Computed values

GdCu2Si2 (I4/mmm), (100) surface, 5.9 Å film
functional: MACE-MPA-0 (machine-learned potential)
γ_surf: 1.48 J m-2

orthorhombic Ta₂SnSe₄(100) (Imm2, No. 44), slab thickness = 5.1 Å
functional: DFT-r2SCAN
work function Φ: 4.58 eV

tetragonal lead diselenide (I4/mcm, No. 140), vanadium substituting for Pb, dopant: V, 12.5%
functional: DFT-PBEsol
remark: doubtful: the moment doesn't fit the electron count, so bands are partly filled on this k-mesh
calculated energy gap between occupied and unoccupied states: 0.000 eV

tetragonal ZrCuGeAs (P4/nmm, No. 129), point defect Zn_{Cu}, 1 of 8 replaced
functional: DFT-PBEsol
remark: doubtful
substitutional energy: 0.56 eV

trigonal Zr₅Te₆ (P-3m1, No. 164), point defect Sn_{Zr} (site 4 of 4), 1 of 15 replaced
functional: SG4
remark: doubtful: it includes the strain energy of another functional's geometry
substitutional energy: 2.37 eV

rhombohedral Sr₂CuO₂Cl (R-3m, No. 166), point defect F_{O}, 1 of 8 replaced
functional: SevenNet-l3i5+D3(BJ) (machine-learned potential)
substitutional energy: 0.03 eV

monoclinic Ru₂IrRhCo₃ (Pm, No. 6)
functional: DFT-PBEsol
Rh–neighbour distance averaged over the 12 closest atoms: 2.616 Å
Ir–neighbour distance averaged over the 12 closest atoms: 2.614 Å

tetragonal AuAg₁₂In₂Sn (P4mm, No. 99), point defect V_{Ag}⁰ (site 8 of 8), 32-atom cell, chemical potentials of the pure elements
functional: DFT-PBEsol
formation energy: 0.68 eV

rhombohedral MgPbS₂(11-20) (R-3m, No. 166), slab thickness = 3.9 Å
functional: DFT (LDA)
calculated bandgap: 2.56 eV

monoclinic LuH₂O₂Cl (P2₁/m, No. 11), point defect V_{Cl}⁰, 24-atom simulation cell
functional: DFT-PBEsol
net magnetic moment of the simulation cell (spin only): 0.991 μ_B
maximum local spin moment: 0.048 μ_B

tetragonal ZrPd₅Zn₄(110) (P4/mmm, No. 123), slab thickness = 8.5 Å
functional: HSEsol
remark: doubtful
density of states within about 0.2 eV of the Fermi energy: 0.390 states/eV per atom

tetragonal Hf₂NbCN₂ (I4mm, No. 107), point defect Ti_{Hf} (next to 4 C and 2 N), 1 of 10 replaced
functional: DFT-r2SCAN
a-axis lattice constant: 3.181 Å
lattice parameter c: 13.59 Å
average distance from the impurity site to the 6 nearest atoms: 2.234 Å
atomic volume change ΔΩ/Ω0: -1.161 %

monoclinic La₄PtSeS₂ (P2/m, No. 10), point defect V_{S}⁰ (site 2 of 2), 32-atom cell, chemical potentials of the pure elements
functional: GAM
remark: doubtful: it includes the strain energy of another functional's geometry
formation energy: 4.18 eV

orthorhombic cesium lead iodide dibromide (Cmc2₁, No. 36)
functional: DFT-PBEsol
remark: doubtful
mean high-frequency relative permittivity: 4.458
n∞ (orientational average): 2.111

tetragonal BaPt₄In₆(001) (I-42m, No. 121), slab thickness = 14.9 Å
functional: mBEEF
remark: doubtful: it includes the strain energy of another functional's geometry
γ_surf: 1.00 J m-2

Mg6La2Ge3, (10-10) film, about 7 Å thick (on the ordered crystal's own axes), with Pb for the outermost Ge
functional: DFT-r2SCAN
work function Φ: 3.78 eV